DFT results

Compound & Theory & Remark & Result \\
\hline
a-Sc0.8Ta0.2O1.7–Ge interface & r²SCAN with hybrid band edges & a learned potential made the glass; this method failed its lab check & conduction band offset (barrier for electrons) 2.511 eV; valence band offset (barrier for holes) 2.648 eV \\
P42/mnm FeGa3(001) contacted by Fm-3m VN(100) & r²SCAN+rVV10 with HSE06 band edges & this method failed a lab check: a barrier's change between two metals on one substrate & ΦBn 0.46 eV; ΦBp 0.46 eV \\
a-Hf0.6Mg0.4O1.6–Si interface & r²SCAN with hybrid band edges & a learned potential made the glass; this method failed its lab check & conduction band offset (barrier for electrons) 1.627 eV; valence band offset (barrier for holes) 3.495 eV \\
CuZn(110) on wolframite-structured ZnWO4(010) & r²SCAN+rVV10 with HSE06 band edges & - & ΦBn 0.77 eV \\
Zn/GaSb(001) Schottky junction & r²SCAN with HSE06 band edges & this method failed a lab check: a barrier's change between two contacts on one III–V crystal; this method failed a lab check: a barrier's change between two nitrides or other such compounds on Si or Ge & ΦBn 0.43 eV; ΦBp 0.11 eV \\
a-Hf0.8Al0.2O1.9–single-layer WSe2 interface & r²SCAN with hybrid band edges & a learned potential made the glass; this method failed its lab check & conduction band offset (barrier for electrons) 1.504 eV; valence band offset (barrier for holes) 3.123 eV \\
I41/amd Mo2N(001) on Fd-3m C(111) & r²SCAN+rVV10 with HSE06 band edges & this method failed a lab check: a barrier's change between two metals on one substrate & ΦBn 4.43 eV; ΦBp 0.88 eV \\
Fm-3m VN(100) on I4/m Ba2CaWO6(001) & r²SCAN+rVV10 with HSE06 band edges & this method failed a lab check: a barrier's change between two metals on one substrate & ΦBn 0.86 eV; ΦBp 3.38 eV \\
TaPd2 on GaN(000-1) & r²SCAN with HSE06 band edges & this method failed its lab check & ΦBn 1.11 eV; ΦBp 2.05 eV \\
P31c Si3N4(10-10) contacted by Pm-3m NbRh3(110) & r²SCAN+rVV10 with HSE06 band edges & this method failed a lab check: a barrier's change between two metals on one substrate & ΦBn 3.70 eV; ΦBp 2.44 eV \\
TiCo2Ga/ZnO(10-10) Schottky junction & r²SCAN with HSE06 band edges & this method failed its lab check & ΦBn -0.17 eV; ΦBp 2.67 eV \\
a-Nb0.8Ta0.2O2.5–GaN interface & r²SCAN with hybrid band edges & a learned potential made the glass; this method failed a lab check: barrier for electrons & conduction band offset (barrier for electrons) 0.797 eV \\
P63/mmc NiSb(0001) on P63/m Si3N4(0001) & r²SCAN+rVV10 with HSE06 band edges & this method failed a lab check: a barrier's change between two metals on one substrate & ΦBn 4.79 eV; ΦBp 1.00 eV \\
P4mm BaTiO3(100) contacted by Pm-3m LuMg(100) & r²SCAN+rVV10 with HSE06 band edges & this method failed a lab check: a barrier's change between two metals on one substrate & ΦBn 0.07 eV; ΦBp 3.21 eV \\
I4/mmm Sr4As2O(001) contacted by I4/mmm WSi2(001) & r²SCAN+rVV10 with HSE06 band edges & this method failed a lab check: a barrier's change between two metals on one substrate & ΦBn 0.28 eV; ΦBp 1.47 eV \\
I4/mmm La2O2Te(103) contacted by Pm-3m RuAl(110) & r²SCAN+rVV10 with HSE06 band edges & this method failed a lab check: a barrier's change between two metals on one substrate & ΦBn 1.47 eV; ΦBp 1.15 eV \\
Nb2Se on Si(001) & r²SCAN with HSE06 band edges & this method failed its lab check & ΦBn 0.51 eV; ΦBp 0.61 eV \\
CoSi2/Ge(111) Schottky junction & r²SCAN with HSE06 band edges & - & ΦBn 0.71 eV; ΦBp -0.05 eV \\
Ti5Si3/diamond(001) Schottky junction & r²SCAN with HSE06 band edges & this method failed its lab check & ΦBn 3.85 eV; ΦBp 1.45 eV \\
R-3m Ba3As2O8(0001) contacted by Cmcm SrSn(010) & r²SCAN+rVV10 with HSE06 band edges & this method failed a lab check: a barrier's change between two metals on one substrate & ΦBn 0.55 eV; ΦBp 5.72 eV \\
Fm-3m Pd(111) on P-3m1 CaZn2P2(0001) & r²SCAN+rVV10 with HSE06 band edges & this method failed a lab check: a barrier's change between two metals on one substrate & ΦBn 0.81 eV; ΦBp 0.69 eV \\
Pd(111) on scheelite-structured CaWO4(001) & r²SCAN+rVV10 with HSE06 band edges & - & ΦBn 1.78 eV \\
P63mc CdS(11-20) contacted by Pnma Ni2Si(100) & r²SCAN+rVV10 with HSE06 band edges & this method failed a lab check: a barrier's change between two metals on one substrate & ΦBn 0.24 eV; ΦBp 1.95 eV \\
P-4m2 InGaAs2(100) [zincblende (110)] contacted by C2/m CuAl(001) & r²SCAN+rVV10 with HSE06 band edges & this method failed a lab check: a barrier's change between two metals on one substrate & ΦBn 0.00 eV; ΦBp 0.56 eV \\
CrSi on Si(111), with segregated Mo & r²SCAN with HSE06 band edges & this method failed its lab check & ΦBn 0.33 eV; ΦBp 0.79 eV \\
Fd-3m La2Zr2O7(110) contacted by Fm-3m Pt(110) & r²SCAN+rVV10 with HSE06 band edges & this method failed a lab check: a barrier's change between two metals on one substrate & ΦBn 2.43 eV; ΦBp 3.12 eV \\
LaPt5 on AlGaAs2(110) & r²SCAN with HSE06 band edges & this method failed its lab check & ΦBn 1.08 eV; ΦBp 0.66 eV \\
PtBi2/6H-SiC(0001) Schottky junction & r²SCAN with HSE06 band edges & this method failed its lab check & ΦBn 1.42 eV; ΦBp 1.49 eV \\
Cmc21 Si2N2O(110) contacted by Pm-3n V3Ge(110) & r²SCAN+rVV10 with HSE06 band edges & this method failed a lab check: a barrier's change between two metals on one substrate & ΦBn 3.26 eV; ΦBp 3.39 eV \\
amorphous Al0.8Zn0.2O1.4 on GaN & r²SCAN with hybrid band edges & a learned potential made the glass; this method failed a lab check: barrier for electrons & conduction band offset (barrier for electrons) 1.956 eV \\
MoN/ZnO(000-1) Schottky junction & r²SCAN with HSE06 band edges & this method failed its lab check & ΦBn 0.60 eV; ΦBp 1.90 eV \\
single-layer PtTe2 supported on Ru(11-20) & r²SCAN+rVV10 with HSE06 band edges & the sheet didn't stay whole; this method failed a lab check: a barrier's change between two contacts, against spectra & ΦBn 1.265 eV; ΦBp -0.614 eV \\